First-principles data

According to r2SCAN, PdNi3TiZrHfAs4 (Pm, monoclinic) has a density of states at the Fermi level of 0.14 per eV per atom.

According to HSE06, CdTl3K3F8 (R-3m, rhombohedral) has a calculated band-gap energy of 4.8 eV.